DFT results

r2SCAN+rVV10 gives a substrate-free ZrO2 film 6 cation layers thick, cut parallel to the (001) plane of the monoclinic P21/c crystal (2×1 cell, bare faces, 1 calcium in place of zirconium and 1 oxygen vacancy per 54 Å² cell, dopants in the first cation layer from the surface) (remark: this method missed its lab check; the doped film is only metastable with the dopants in the middle) a segregation energy from the film's middle (negative if favorable) of -1.722 eV per Ca.